compound & space group & case & functional & result \\
\hline
SnCd$_7$ & Fm$\bar{3}$m, cubic & - & DFT (PBEsol) & enthalpy of formation 0.0 eV/atom \\
C15 Co$_2$Nb & Fd$\bar{3}$m, cubic & +3% (001) biaxial strain & r2SCAN meta-GGA & lowest zone-center optical phonon frequency (negative if imaginary) -81.16 cm-1 \\